{"compound": "rutile-type RuO2", "system": "fluorine on the oxygen site, on 1 of 16 sublattice sites", "method": "DFT (PBEsol)", "substitution energy [eV]": -0.33}
{"compound": "Sc10Sb3As3", "space_group": "P-62m", "system": "neutral Sb interstitial, 32-atom cell", "method": "DFT (LDA)", "average DOS within approximately ±0.4 eV of the Fermi level [states/eV per atom]": 0.810}
{"compound": "Ir3MnLa2", "space_group": "No. 166", "system": "platinum on the iridium site, on 1 of 12 sublattice sites", "method": "DFT (PBEsol)", "average DOS within approximately ±0.4 eV of the Fermi level [states/eV per atom]": 0.691, "spin polarisation near the Fermi level [%]": -8.49, "net μ_spin per cell [μB]": 11.11, "maximum site-projected spin moment [μB]": 2.900}
{"compound": "InSc2YN", "space_group": "No. 10", "system": "titanium on the scandium site, on 1 of 12 sublattice sites", "method": "DFT (PBEsol)", "substitution energy [eV]": 0.78}
{"compound": "NbAlSc2O7", "space_group": "No. 8", "system": "(010) slab, 4.4 Å slab", "method": "HSEsol", "E_vac − E_VBM [eV]": 6.60}
{"compound": "ZrCu2Na2S4", "space_group": "No. 12", "system": "(010) slab, 7.4 Å slab", "method": "AM05", "remark": "doubtful: it includes the strain energy of another functional's geometry", "surface formation energy [J/m2]": 0.69}
{"compound": "GaCuGe3", "space_group": "No. 152", "method": "PET-OMat-S (machine-learned potential)", "C44 [GPa]": 20.83, "ω_max(Γ) of the simulation cell [cm-1]": 204.9, "energy of mixing ΔE_mix (reference states: CuGe4 and CuGa4, both in space group P3121) [meV atom⁻¹]": -6.753, "νH": 0.337, "longitudinal sound speed in the polycrystalline material [km/s]": 3.703, "polycrystalline shear wave velocity [km/s]": 1.838}
{"compound": "LuLiTe2", "space_group": "No. 164", "system": "(11-20) slab, 6.3 Å slab", "method": "hybrid DFT (HSE06)", "surface formation energy [J/m2]": 0.68}
{"compound": "AuCs4Br3", "space_group": "No. 65", "system": "tellurium on the bromine site (site 1 of 2), on 1 of 12 sublattice sites", "method": "DFT (PBEsol)", "remark": "doubtful: two programs disagree under PBEsol", "maximum site-projected spin moment [μB]": 0.719}
{"compound": "Tl3Sm", "space_group": "No. 221", "method": "DFT (PBEsol)", "average DOS within approximately ±0.2 eV of the Fermi level [states/eV per atom]": 3.866, "avg. Fermi velocity vF [10⁵ m/s]": 1.107, "spin polarisation near the Fermi level [%]": 85.75, "maximum site-projected spin moment [μB]": 5.731}
{"compound": "Sc3GaAl2N6", "space_group": "P3m1", "method": "hybrid DFT (HSE06)", "calculated largest eigenvalue gap in the neighborhood of the Fermi level [eV]": 4.053, "calculated E_gap (HOMO-LUMO) [eV]": 4.053}
{"compound": "Zn4CuIr3", "space_group": "No. 139", "system": "lithium on the zinc site, doped with 12.5% lithium", "method": "HSE12", "average DOS within approximately ±0.4 eV of the Fermi level [states/eV per atom]": 0.292}
{"compound": "Co2CsS2", "space_group": "No. 139", "system": "(101) slab, 10.7 Å slab", "method": "MVS", "E_vac − EF [eV]": 3.85}
{"compound": "RaS2", "space_group": "No. 15", "method": "DFT (PBEsol)", "E_f [eV per atom]": -1.40}
{"compound": "MoCr5V", "space_group": "No. 11", "method": "DFT (r2SCAN)", "average volume per atom [Å3/atom]": 12.2}
{"compound": "AgCu2AsSe4", "space_group": "Fmm2", "method": "DFT (PBEsol)", "average DOS within approximately ±0.4 eV of the Fermi level [states/eV per atom]": 0.319}
{"compound": "RuCoNi2", "space_group": "R-3m", "system": "(11-20) surface, 5.1 Å film", "method": "DFT (PBEsol)", "surface formation energy [J/m2]": 2.76}
{"compound": "CuYCaTe3", "space_group": "No. 11", "system": "(010) slab, 4.2 Å slab", "method": "DFT (PBEsol)", "surface formation energy [J/m2]": 0.49}
{"compound": "AgBSe2", "space_group": "No. 122", "system": "(110) slab, 10.0 Å slab", "method": "TM", "E_vac − E_CBM [eV]": 3.67}
{"compound": "SnTiBa2O6", "space_group": "No. 123", "method": "DFT (r2SCAN)", "E_f [eV per atom]": -2.98}
{"compound": "CaO2", "space_group": "No. 71", "method": "DFT (LDA)", "calculated Eg [eV]": 1.94}
{"compound": "Ca2PdCuP2", "space_group": "P-6m2", "system": "Zr substituting for Ca, 1 in 18", "method": "optB88-vdW", "remark": "doubtful", "average DOS within approximately ±0.4 eV of the Fermi level [states/eV per atom]": 0.277}
{"compound": "Mg3Y2Sc", "space_group": "P4/mmm", "method": "PET-OMAD-S (machine-learned potential)", "C44 [GPa]": 42.36, "νH": 0.279}
{"compound": "SbP5", "space_group": "No. 8", "system": "tellurium on the phosphorus site (site 2 of 5), on 1 of 30 sublattice sites", "method": "HSE06+D3(BJ)", "calculated E_gap (HOMO-LUMO) [eV]": 0.000}
{"compound": "CeAgAs2", "space_group": "P4/nmm", "method": "DFT (r2SCAN)", "remark": "doubtful: it includes the strain energy of another functional's geometry", "E_f [eV per atom]": -0.88}
{"compound": "NbAlO4", "space_group": "No. 15", "system": "neutral hydrogen in an interstitial position, supercell size: 24 atoms, reference: pure elements", "method": "MS1", "remark": "doubtful: it includes the strain energy of another functional's geometry", "ΔEf [eV]": 1.06}
{"compound": "Pd7GaAs2", "space_group": "I4/mmm", "system": "Si substituting for Ga, 1 in 5", "method": "r²SCAN+rVV10", "average DOS within approximately ±0.4 eV of the Fermi level [states/eV per atom]": 0.354}
{"compound": "Sc4SiTe3", "space_group": "I4/mmm", "method": "hybrid DFT (HSE06)", "average DOS within approximately ±0.4 eV of the Fermi level [states/eV per atom]": 0.354}
{"compound": "Pt4Co5", "space_group": "No. 139", "system": "(110) slab, 11.1 Å slab", "method": "DFT (PBEsol)", "E_vac − EF [eV]": 5.26}
{"compound": "Mg5Pd6Sn", "space_group": "P2/m", "method": "SevenNet-0 (machine-learned potential)", "remark": "doubtful; without LO-TO splitting", "top zone-centre optical mode [cm-1]": 273}
{"compound": "Ge10Si3C3", "space_group": "No. 156", "system": "neutral missing silicon atom (next to 4 Ge), 48-site supercell", "method": "DFT (r2SCAN)", "largest displacement of a host atom [Å]": 1.887}
{"compound": "SnVS4", "space_group": "No. 31", "system": "2D sheet, 1L", "method": "HISS", "calculated Eg [eV]": 0.72}